DFT results

BaFe₂PAs [I4mm], +3% (110) biaxial strain by PET-MAD-S 1.6 (machine-learned potential) → strain energy per atom 17.25 meV atom⁻¹, average in-plane stress (σ_xx + σ_yy)/2 (tensile > 0) 4.849 GPa
Ti₂CO₂ [I4̄m2], [100] axis strained by +3%, remaining dimensions unchanged by r2SCAN → strain energy per atom 7.487 meV atom⁻¹, axial stress under uniaxial loading (tensile positive) 6.298 GPa
YScInN₃ [I4mm], (110) biaxial strain, ε_∥ = +4.5%, ε_⊥ = 0 by PBE → strain energy per atom 49.77 meV atom⁻¹, average in-plane stress (σ_xx + σ_yy)/2 (tensile > 0) 11.62 GPa
SnS₂ [Fd3̄m], uniaxial strain ε = +1% along [110] by revTPSS → strain energy per atom 0.483 meV atom⁻¹, axial stress under uniaxial loading (tensile positive) 0.668 GPa
PdTa2S3Se3, sheet, +4.8% uniaxial strain in its plane, at right angles to a shortest lattice vector, other dimensions held by MACE-MPA-0 (machine-learned potential) → strain energy per atom 20.78 meV atom⁻¹, 2D uniaxial stress σ (positive in tension) 3.840 N/m
Hg3SeTe2 [P3m1], -2.4% uniaxial strain along [0001] by Stillinger-Weber (force field) → strain energy per atom 2.853 meV atom⁻¹, axial stress under uniaxial loading (tensile positive) -1.187 GPa
t-HfO₂, -1.5% (001) biaxial strain by PBE → strain energy per atom 9.555 meV atom⁻¹, average in-plane stress (σ_xx + σ_yy)/2 (tensile > 0) -8.969 GPa
B₃PAs₂ [Imm2], +2.4% (100) biaxial strain by r2SCAN → strain energy per atom 17.65 meV atom⁻¹, average in-plane stress (σ_xx + σ_yy)/2 (tensile > 0) 8.748 GPa
alpha-cristobalite GeO2 [P41212], +2% biaxial strain in the (001) plane by MACE-MPA-0 (machine-learned potential) → strain energy per atom 1.948 meV atom⁻¹, average in-plane stress (σ_xx + σ_yy)/2 (tensile > 0) 0.977 GPa
CoAg₃ [P6̄m2], -2% (0001) biaxial strain by PBE (remark: doubtful) → strain energy per atom 8.977 meV atom⁻¹
ferroelectric LiNbO₃ [R3c], -1.5% (101̄0) biaxial strain by PET-OMat-S (machine-learned potential) → strain energy per atom 3.471 meV atom⁻¹, average in-plane stress (σ_xx + σ_yy)/2 (tensile > 0) -3.445 GPa
WSTe [P3̄m1], -1.5% (0001) biaxial strain by LDA → strain energy per atom 7.168 meV atom⁻¹, average in-plane stress (σ_xx + σ_yy)/2 (tensile > 0) -3.739 GPa
InAl₂P₂As [P3m1], strained +2.25% in shear between [11̄00] and [112̄0] by SevenNet-l3i5 (machine-learned potential) → strain energy per atom 1.318 meV atom⁻¹, σ_shear 0.804 GPa
ordered Ge₀.₁Si₀.₉ [R3m], uniaxial strain ε = +1% along [11̄00] by Tersoff (force field) → strain energy per atom 0.886 meV atom⁻¹, axial stress under uniaxial loading (tensile positive) 1.403 GPa
rock-salt YN [Fm3̄m], uniaxial strain ε = -4.5% along [110] by MACE-MPA-0 (machine-learned potential) → strain energy per atom 30.17 meV atom⁻¹, axial stress under uniaxial loading (tensile positive) -14.93 GPa
KNi₂Se₂ [I4/mmm], (001) biaxial strain, ε_∥ = +2.4%, ε_⊥ = 0 by PET-OMat-S (machine-learned potential) → strain energy per atom 5.236 meV atom⁻¹, average in-plane stress (σ_xx + σ_yy)/2 (tensile > 0) 1.644 GPa